crystal, system, theory, remark, result
clean W(110), "reaction Al(iBu)3 → Al(iBu)2* + iBu* (Al(iBu)3 = triisobutylaluminium) at a full inhibitor layer of aniline (bound by aniline → C6H6N* + ½ H2; 2.7 per nm²), simulation cell cross-section 1.48 nm²", r²SCAN+rVV10, an unconfirmed saddle, Bader charge of the reacting Al atom at the transition state 1.79 e; Bader charge of the reacting C atom at the transition state -0.41 e
clean NiAl(110), "reaction HfCp(NMe2)3 → Hf(C5H5)(NMe2)2* + NMe2* (HfCp(NMe2)3 = (cyclopentadienyl)tris(dimethylamido)hafnium), simulation cell cross-section 0.92 nm²", r²SCAN+rVV10, crowded by its periodic images; the saddle may be that of another motion, Bader charge of the reacting Al atom at the transition state 1.89 e; Bader charge of the reacting Hf atom at the transition state 2.16 e; Bader charge of the reacting N atom at the transition state -1.38 e
amorphous Al2O3 with 7.2×10¹⁴ OH/cm², "reaction SiMe2Cl2 → SiMe2Cl* + Cl* (with one of the surface's OH pulled off it and onto the Si in the product's settled form, so that the unit has no bond to the surface; SiMe2Cl2 = dichlorodimethylsilane), simulation cell cross-section 1.11 nm²", r²SCAN+rVV10, one patch of a glass that a learned potential made; the slab has a lower form, Bader charge of the reacting Al atom at the transition state 2.58 e; Bader charge of the reacting O atom at the transition state -1.47 e; Bader charge of the reacting Si atom at the transition state 2.94 e; Bader charge of the reacting Cl atom at the transition state -0.78 e
clean Cu(111), "reaction AlCl3 → AlCl2* + Cl* at a full inhibitor layer of aniline (bound by aniline → C6H6N* + ½ H2; 5.4 per nm²), simulation cell cross-section 1.48 nm²", r²SCAN+rVV10, "an inhibitor lifts off the surface, over an unknown barrier; includes a rearrangement of the surface", Bader charge of the reacting Al atom at the transition state 2.46 e; Bader charge of the reacting Cl atom at the transition state -0.66 e